| Crystal | Space group | System | Theory | Remark | Surface energy γ [J/m2] |
|---|---|---|---|---|---|
| orthorhombic HfCoSi(010) surface | Pnma, no. 62 | film thickness 3.8 Å | PBEsol | - | 2.7 |
| orthorhombic HfZr$_2$N(010) surface | Immm, no. 71 | film thickness 8.8 Å | PBEsol | - | 1.9 |
| trigonal ordered Ga$_{0.5}$Al$_{0.5}$As(11$\bar{2}$0) surface | P$\bar{3}$m1, no. 164 | film thickness 5.6 Å | MACE-MPA-0 (machine-learned potential) | doubtful: the cell's symmetry or starting geometry may have kept it from a lower structure | 0.4 |
| half-Heusler LiMgN(110) surface | - | film thickness 7.0 Å | r2SCAN+rVV10 | doubtful: it includes the strain energy of another functional's geometry | 1.6 |
| monoclinic Cu$_2$InSe$_2$S(010) surface | Cc, no. 9 | film thickness 17.6 Å | PBEsol | - | 0.5 |
| tetragonal In$_4$AlP$_4$As(100) surface | I$\bar{4}$m2, no. 119 | film thickness 6.2 Å | optPBE-vdW | doubtful: it includes the strain energy of another functional's geometry | 0.8 |
| Pd3Au4Cu | C2/m | (010) surface, 10.0 Å film | LDA | doubtful: it includes the strain energy of another functional's geometry | 2.0 |
| orthorhombic Mg$_2$SiO$_4$(001) surface | Fddd, no. 70 | film thickness 5.4 Å | r²SCAN | - | 1.2 |
| tetragonal MgTl$_2$SiTe$_4$(100) surface | I$\bar{4}$2m, no. 121 | film thickness 12.5 Å | r2SCAN+SOC | doubtful: it includes the strain energy of another functional's geometry | 0.2 |
| Rb2AsOF5 | I4mm | (100) surface, 8.9 Å film | PBEsol | - | 0.2 |
| RuGa2 | Fddd | (001) surface, 13.0 Å film | MACE-MPA-0 (machine-learned potential) | - | 1.3 |
| orthorhombic Ba$_2$CaS$_3$(100) surface | Immm, no. 71 | film thickness 6.4 Å | HSE06 | - | 0.8 |
| tetragonal Sr$_4$Au$_2$N(100) surface | I4/mmm, no. 139 | film thickness 10.1 Å | PBEsol | - | 0.5 |
| tetragonal Ca$_4$Ga$_2$N(101) surface | I4$_1$/amd, no. 141 | film thickness 9.3 Å | WC | doubtful: it includes the strain energy of another functional's geometry | 0.9 |
| monoclinic KLiZnO$_2$(110) surface | C2/m, no. 12 | film thickness 9.4 Å | r²SCAN | - | 1.0 |
| SrAu2Al2 | I4/mmm | (100) surface, 4.3 Å film | r2SCAN+SOC | - | 1.1 |
| rhombohedral AgSnBi(11$\bar{2}$0) surface | R$\bar{3}$m, no. 166 | film thickness 4.5 Å | r²SCAN | - | 0.5 |
| rhombohedral KPtF$_6$(11$\bar{2}$0) surface | R$\bar{3}$, no. 148 | film thickness 3.7 Å | SevenNet-0 (machine-learned potential) | - | 0.1 |
| BaIr2Sn2 | I4/mmm | (101) surface, 12.5 Å film | PET-MAD-S 1.6 (machine-learned potential) | - | 1.0 |
| Sr3AsSb | Pmmn | (100) surface, 7.1 Å film | LDA | doubtful: it includes the strain energy of another functional's geometry | 0.9 |
| trigonal CoPt(10$\bar{1}$0) surface | P$\bar{3}$m1, no. 164 | film thickness 6.9 Å | MACE-MPA-0 (machine-learned potential) | - | 1.7 |
| cubic NaSrAs(110) surface | F$\bar{4}$3m, no. 216 | film thickness 10.1 Å | MACE-MPA-0 (machine-learned potential) | - | 0.5 |
| WMoRu6 | P-3m1 | (0001) surface, 8.6 Å film | r2SCAN+SOC | doubtful: it includes the strain energy of another functional's geometry | 2.6 |
| monoclinic Au$_3$Ag$_2$In(001) surface | P2/m, no. 10 | film thickness 12.8 Å | TM | doubtful: it includes the strain energy of another functional's geometry | 1.1 |